compound & space group & case & functional & remark & ¹¹⁵In isotropic hyperfine constant [MHz] & ¹¹⁵In anisotropic HF coupling A_aniso (A∥ = A_iso + 2A_aniso) [MHz] \\
\hline
bixbyite In2O3 & Ia-3 & F on O's site next to Mg on In's site, charge +1, spin 1/2, on the In site with 6 O at a mean 2.18 Å, about C1 symmetry, nucleus: In with 6 O at 2.13 to 2.30 Å, 4.83 Å from the atom with the most spin & DD-PBE0 on HSE06 geometries & the isotropic part lacks core polarization & -41.9 & 1.31 \\